Calculated properties

At the PET-OMAD-S (machine-learned potential) level, PtAl in C2/m shows an energy relative to the P213 phase of 75.70 meV/atom.
According to MS-B86bl, CoSi in C2/m, no. 12 (remark: doubtful: it includes the strain energy of another functional's geometry) has an energy relative to the P213 phase of 88.20 meV/atom.